Simulation summary

We ran HSE on a neutral calcium vacancy (V_Ca) in hexagonal CaPtGa in P-6m2 (36-atom supercell, elemental reference states) (remark: doubtful: it includes the strain energy of another functional's geometry) and found that its formation energy is 3.0 eV.

When neutral interstitial hydrogen (H_i) in cubic Fr2AgSbCl6 in Fm-3m (periodic cell with 30 atoms) is calculated with GGA-PBEsol, the net spin moment of the cell is 1 μB.

When rhombohedral CrRu2Sn in R-3m is calculated with WC (remark: doubtful: the average over energy may be far from the value at the Fermi level itself, and can even change the other way), the density of states within about 0.4 eV of the Fermi level is 0.500 states/eV per atom.

When neutral antisite ruthenium on the lanthanum sublattice (Ru_La) (17-fold site) in monoclinic La3Ru2Zn9 in C2/m (28-atom supercell, elemental reference states) is calculated with r²SCAN+rVV10, the formation energy is 2.9 eV.

When a (010)-oriented monoclinic Cs2BaCd2O4 surface in C2/m (film 5.9 angstroms in thickness) is calculated with HSE, the surface energy is 0.4 J/m².

We ran LDA on monoclinic NbSn2Se5S in Cm (remark: doubtful: it includes the strain energy of another functional's geometry) and found that its energy of mixing from NbSn2S6 and NbSn2Se6 in the C2/m structure is -5.743 meV/atom.

We ran r²SCAN+SOC on a (101)-oriented tetragonal Zr5Ru4Cu surface in P4/mmm (film 12.6 angstroms in thickness) (remark: doubtful: it includes the strain energy of another functional's geometry) and found that its surface energy is 2.6 J/m².

When a (10-10) film of Rb2AgRhCl6 (about 12 Å thick (on the ordered crystal's own axes)) is calculated with r²SCAN, the electron affinity is 3.4 eV.